formula	space group	functional	result
HfCuGe	Pnma	r²SCAN	quadrupole coupling size (Cu) 7.98 MHz; highest NQR line (Cu) 4.27 MHz; field gradient Vzz (Ge) 7.54 ×10²¹ V/m²; field gradient's asymmetry (Ge) 0.22; quadrupole coupling size (Ge) 35.8 MHz; highest NQR line (Ge) 5.94 MHz
rhombohedral Na₂MnC₂O₆	#148	r2SCAN+U	quadrupole coupling size (Mn) 7.00 MHz; highest NQR line (Mn) 2.10 MHz; field gradient Vzz (C) 3.05 ×10²¹ V/m²; field gradient's asymmetry (C) 0.00; field gradient Vzz (O) -12.6 ×10²¹ V/m²; field gradient's asymmetry (O) 1